Calculations on Ta₂Cr₄Zn₃C₃ in C2/c, No. 15 with DFT (r2SCAN) yield an energy of formation of -0.21 eV/atom.

Calculations on Cs₂BaSrBr₆ in P2₁/c, No. 14 with r2SCAN+rVV10 yield an energy of formation of -2.29 eV/atom.

Calculations on Rb₂Hg₂TeO₆ in C2/m, No. 12 with DFT (r2SCAN) yield an energy of formation of -1.08 eV/atom.

With DFT (r2SCAN), we obtain for Y₅IrPd₂ in Pbam, No. 55 an energy of formation of -0.72 eV/atom.

Calculations on Sr₂LaIn in P4mm, No. 99 with DFT (r2SCAN) yield an energy of formation of -0.27 eV/atom.

With DFT (r2SCAN), we obtain for EuAg in Pnma an energy of formation of -0.30 eV/atom.

Calculations on C17H10F6N2NiOS2 in P-1 with r2SCAN+rVV10 yield an energy of formation of -0.40 eV/atom.

With r2SCAN+rVV10, we obtain for NaCmI₄ in P1̄, No. 2 an energy of formation of -1.48 eV/atom.